Simulation summary

| Formula | Case | Functional | r_min(Co–C), leaving ligand, reactant [Å] | Longest Co-C bond length to the leaving ligand in the reactant [Å] | Total Wiberg-Mayer bond order to the dissociating ligand | q_Bader(leaving ligand) in the reactant [e] | Electronic bond dissociation energy without fragment relaxation [kJ/mol] |
|---|---|---|---|---|---|---|---|
| gas-phase reaction CoCp(chd) → Co(chd) + Cp | chd: 1,3-cyclohexadiene | PBE0-D3(BJ) | 2.034 | 2.098 | 1.20 | -0.32 | 468 |
| gas-phase reaction CoCp(C4H6) → CoCp + butadiene | C4H6: butadiene | PBE0-D3(BJ) | 1.958 | 2.002 | 1.84 | -0.38 | 425 |
| gas-phase reaction Co(MeCp)(CO)2 → Co(CO)2 + MeCp | - | PBE0-D3(BJ) | 2.050 | 2.093 | 1.04 | -0.21 | 436 |